First-principles data

* kesterite SnZnCuAgSe4: r²SCAN V/N 24.6 Å^3/atom
* sanmartinite (WZnO4): r²SCAN's bands fitted to HSE06's (with spin-orbit coupling) SOC-included HSE06 gap of the input bands 4.52 eV
* HfSc4N4 [R-3m, rhombohedral]: r²SCAN current spin polarization (I_maj − I_min)/(I_maj + I_min) 0.00 %, ωp,min over all directions 1.80 eV, largest principal value of the plasma frequency tensor 4.20 eV, resistivity × mean free path (ρλ) 16.7 10⁻¹⁶ Ω m², product of bulk resistivity and mean free path along the most favourable axis 12.4 10⁻¹⁶ Ω m², ρλ along the worst axis 55.7 10⁻¹⁶ Ω m²
* PdMgCsF5 [Imma, orthorhombic]: HSE06 calculated smallest valence-to-conduction band separation at the same k-point 3.04 eV